SiCO4 (space group C2221) by PBE0@PBE => calculated smallest valence-to-conduction band gap at the same k-point 9.058 eV